DFT results

## amorphous multicomponent oxide with In, Ga and Zn cations in a mole ratio of 1:2:1, O atom (bonded to 2 Ga and 1 Zn; 3.23 Å from the defect) at an O vacancy holding two H (charge +2; as one H on metal and a hydroxyl; the missing O was bonded to 2 Ga and 1 Zn; nearest metals Ga at 1.6 Å, Zn at 2.7 Å, Ga at 2.8 Å, Ga at 2.8 Å and Ga at 3.1 Å)
DFT (r2SCAN) results
remark: not checked against measurements; a learned potential made the glass; without the cell's charged background, about 0.2 eV higher per unit of positive charge; with the core hole its sign may differ
initial-state O 1s core-level shift (CLS) from the mean O binding energy in the defect-free film: -0.03 eV
defect-induced initial-state shift in the O 1s binding energy of the same atom: 0.08 eV

## a-In-Zn-O (cation ratio In:Zn = 1:2), O atom (bonded to 1 In and 3 Zn; 4.00 Å from the defect) at interstitial H (charge +1; as a hydroxyl; nearest metals Zn at 2.4 Å, Zn at 2.5 Å, Zn at 2.6 Å, Zn at 2.7 Å and In at 2.7 Å)
DFT (r2SCAN) results
remark: not checked against measurements; a learned potential made the glass; without the cell's charged background, about 0.2 eV higher per unit of positive charge; with the core hole its sign may differ
initial-state O 1s core-level shift (CLS) from the mean O binding energy in the defect-free film: -0.02 eV
defect-induced initial-state shift in the O 1s binding energy of the same atom: -0.09 eV

## amorphous multicomponent oxide with In, Ga and Zn cations in a mole ratio of 4:1:1, O atom (bonded to 1 In, 1 Ga and 2 Zn; 3.08 Å from the defect) at an O vacancy with one H 3.7 Å away (charge -1; as H on metal; the missing O was bonded to 4 In; the metals nearest to the vacant site are Ga at 1.7 Å, In at 1.7 Å, In at 1.8 Å, In at 3.2 Å and Zn at 3.6 Å)
DFT (r2SCAN) results
remark: not checked against measurements; a learned potential made the glass; it may ionize in a larger cell; metals trap two of the electrons, and in HSE06 such forms are almost never as stable as charge +1; without the cell's charged background, about 0.2 eV higher per unit of positive charge; with the core hole its sign may differ
initial-state O 1s core-level shift (CLS) from the mean O binding energy in the defect-free film: 0.04 eV
defect-induced initial-state shift in the O 1s binding energy of the same atom: 0.08 eV

## glassy Ga2O3, O atom (bonded to 3 Ga; 2.56 Å from the defect) (the higher in shift of 2 such) at an O vacancy holding one H (charge +1; as H on metal; the missing O was bonded to 3 Ga; nearest metals Ga at 1.7 Å, Ga at 2.1 Å, Ga at 2.3 Å, Ga at 3.3 Å and Ga at 3.3 Å)
DFT (r2SCAN) results
remark: not checked against measurements; a learned potential made the glass; without the cell's charged background, about 0.2 eV higher per unit of positive charge; with the core hole its sign may differ
initial-state O 1s core-level shift (CLS) from the mean O binding energy in the defect-free film: 0.09 eV
defect-induced initial-state shift in the O 1s binding energy of the same atom: -0.28 eV

## amorphous Ga-Zn oxide (Ga:Zn = 1:5), O atom (neighbours Zn at 1.82 Å (which has 4 O), Zn at 1.88 Å (4 O), Zn at 1.92 Å (4 O); 3.14 Å from the defect) at an O vacancy holding one H (charge +1; as H on metal; the missing O was bonded to 4 Zn; nearest metals Zn at 1.8 Å, Zn at 1.9 Å, Zn at 2.6 Å, Zn at 2.7 Å and Zn at 3.1 Å)
DFT (r2SCAN) results
remark: not checked against measurements; a learned potential made the glass; without the cell's charged background, about 0.2 eV higher per unit of positive charge; with the core hole its sign may differ
initial-state O 1s core-level shift (CLS) from the mean O binding energy in the defect-free film: -0.63 eV
defect-induced initial-state shift in the O 1s binding energy of the same atom: -0.53 eV

## a-In-Zn-O (cation ratio In:Zn = 2:1), O atom (bonded to 4 In; 2.72 Å from the defect) at interstitial H (charge +1; as a hydroxyl; nearest metals In at 2.6 Å, In at 2.6 Å, In at 2.9 Å, In at 3.4 Å and In at 3.5 Å)
DFT (r2SCAN) results
remark: not checked against measurements; a learned potential made the glass; without the cell's charged background, about 0.2 eV higher per unit of positive charge; with the core hole its sign may differ
initial-state O 1s core-level shift (CLS) from the mean O binding energy in the defect-free film: 0.22 eV
defect-induced initial-state shift in the O 1s binding energy of the same atom: -0.01 eV

## a-In-Ga-O (cation ratio In:Ga = 1:5), O atom (bonded to 3 Ga; 2.20 Å from the defect) at an O vacancy (charge 0; the missing O was bonded to 1 In and 2 Ga; nearest metals Ga at 1.5 Å, In at 1.8 Å, Ga at 2.3 Å, Ga at 3.2 Å and Ga at 3.4 Å)
DFT (r2SCAN) results
remark: not checked against measurements; a learned potential made the glass; with the core hole its sign may differ
initial-state O 1s core-level shift (CLS) from the mean O binding energy in the defect-free film: 0.78 eV
defect-induced initial-state shift in the O 1s binding energy of the same atom: 0.34 eV

## amorphous multicomponent oxide with In, Ga and Zn cations in a mole ratio of 3:2:1, O atom (bonded to 2 In, 1 Ga and 1 Zn; 3.77 Å from the defect) at an O vacancy holding two H (charge +2; as one H on metal and a hydroxyl; the missing O was bonded to 2 In and 1 Ga; nearest metals In at 2.0 Å, In at 2.1 Å, Ga at 2.8 Å, Ga at 3.0 Å and Ga at 3.4 Å)
DFT (r2SCAN) results
remark: not checked against measurements; a learned potential made the glass; without the cell's charged background, about 0.2 eV higher per unit of positive charge; with the core hole its sign may differ
initial-state O 1s core-level shift (CLS) from the mean O binding energy in the defect-free film: -0.18 eV
defect-induced initial-state shift in the O 1s binding energy of the same atom: -0.07 eV

## a-In-Ga-O (cation ratio In:Ga = 1:2), O atom (bonded to 2 In and 1 Ga; 2.65 Å from the defect) at an O vacancy holding two H (charge +2; as one H on metal and a hydroxyl; the missing O was bonded to 1 In and 2 Ga; nearest metals Ga at 1.9 Å, In at 2.2 Å, Ga at 2.5 Å, Ga at 2.8 Å and Ga at 3.6 Å)
DFT (r2SCAN) results
remark: not checked against measurements; a learned potential made the glass; without the cell's charged background, about 0.2 eV higher per unit of positive charge; with the core hole its sign may differ
initial-state O 1s core-level shift (CLS) from the mean O binding energy in the defect-free film: -0.24 eV
defect-induced initial-state shift in the O 1s binding energy of the same atom: 0.07 eV

## a-Ga-Zn-O (cation ratio Ga:Zn = 1:1), O atom (bonded to 4 Zn; 3.66 Å from the defect) at interstitial H (charge -1; as H on metal; nearest metals Ga at 1.6 Å, Zn at 2.2 Å, Ga at 2.5 Å, Zn at 2.9 Å and Zn at 3.0 Å)
DFT (r2SCAN) results
remark: not checked against measurements; a learned potential made the glass; usually not the lowest form at this charge; without the cell's charged background, about 0.2 eV higher per unit of positive charge; with the core hole its sign may differ
initial-state O 1s core-level shift (CLS) from the mean O binding energy in the defect-free film: -0.31 eV
defect-induced initial-state shift in the O 1s binding energy of the same atom: 0.08 eV

## a-In-Ga-O (cation ratio In:Ga = 1:1), O atom (bonded to 1 In and 2 Ga; 3.81 Å from the defect) at interstitial H (charge -1; as H on metal; nearest metals In at 1.7 Å, Ga at 2.7 Å, In at 2.8 Å, Ga at 2.8 Å and Ga at 3.4 Å)
DFT (r2SCAN) results
remark: not checked against measurements; a learned potential made the glass; usually not the lowest form at this charge; without the cell's charged background, about 0.2 eV higher per unit of positive charge; with the core hole its sign may differ
initial-state O 1s core-level shift (CLS) from the mean O binding energy in the defect-free film: 0.10 eV
defect-induced initial-state shift in the O 1s binding energy of the same atom: 0.00 eV

## amorphous multicomponent oxide with In, Ga and Zn cations in a mole ratio of 1:4:1, O atom (bonded to 2 In, 1 Ga and 1 Zn; 3.15 Å from the defect) at interstitial H (charge -1; as a hydroxyl; nearest metals Ga at 2.4 Å, Ga at 2.6 Å, Zn at 2.7 Å, Ga at 2.8 Å and In at 3.0 Å)
DFT (r2SCAN) results
remark: not checked against measurements; a learned potential made the glass; it may ionize in a larger cell; metals trap two of the electrons, and in HSE06 such forms are almost never as stable as charge +1; without the cell's charged background, about 0.2 eV higher per unit of positive charge; with the core hole its sign may differ
initial-state O 1s core-level shift (CLS) from the mean O binding energy in the defect-free film: 0.37 eV
defect-induced initial-state shift in the O 1s binding energy of the same atom: 0.01 eV